Simulation summary

Hf3Cu4Si2 [P-62m], interstitial F
functional: r2SCAN meta-GGA
binding energy of a single interstitial F atom: 1.73 eV
partial atomic volume of a single added F atom: 11.1 Å3
change in total magnetization of the cell upon insertion of one F atom: 0.00 μB

ZrTi4N6 [Cmcm], interstitial F
functional: GGA-PBEsol
binding energy of a single interstitial F atom: -0.83 eV
partial atomic volume of a single added F atom: 20.6 Å3
change in total magnetization of the cell upon insertion of one F atom: 0.00 μB

Dy2FeN3 [Immm], F_i defect
functional: r2SCAN meta-GGA
remark: 4f moments left out
binding energy of a single interstitial F atom: 1.54 eV
partial atomic volume of a single added F atom: 6.3 Å3
change in total magnetization of the cell upon insertion of one F atom: 1 μB

Ca2GdO3 [P-3m1], F_i defect
functional: r2SCAN meta-GGA
binding energy of a single interstitial F atom: 4.05 eV
partial atomic volume of a single added F atom: 17.2 Å3
change in total magnetization of the cell upon insertion of one F atom: 0.35 μB

orthorhombic perovskite NbO3Sr, F_i defect
functional: r2SCAN meta-GGA
binding energy of a single interstitial F atom: 3.21 eV
partial atomic volume of a single added F atom: 2.7 Å3
change in total magnetization of the cell upon insertion of one F atom: 0.00 μB

SmPt4Al6 [P-6m2], interstitial F
functional: r2SCAN meta-GGA
remark: 4f moments left out
binding energy of a single interstitial F atom: 1.99 eV
partial atomic volume of a single added F atom: 9.3 Å3
change in total magnetization of the cell upon insertion of one F atom: 0.00 μB

NSiTi3 [Cmcm], F_i defect
functional: r2SCAN meta-GGA
binding energy of a single interstitial F atom: 2.46 eV
partial atomic volume of a single added F atom: 7.7 Å3
change in total magnetization of the cell upon insertion of one F atom: 0.00 μB

ordered Hg0.75Zn0.25Se [I-42m], F_i defect
functional: r2SCAN+rVV10
binding energy of a single interstitial F atom: 1.66 eV
partial atomic volume of a single added F atom: 1.0 Å3
change in total magnetization of the cell upon insertion of one F atom: 0.00 μB